- Co3Ir (space group Pm-3m, cubic): LDA (remark: doubtful: it includes the strain energy of another functional's geometry) ΔH_f 0.1 eV per atom
- Sn2PbSi (space group P21/m): PBEsol ΔH_f 0.2 eV per atom
- Sn3S2Te3Se, 2D sheet: PBEsol ΔH_f -0.2 eV per atom
- SnGe2SiO8 (space group Pm, monoclinic): PBEsol ΔH_f -1.9 eV per atom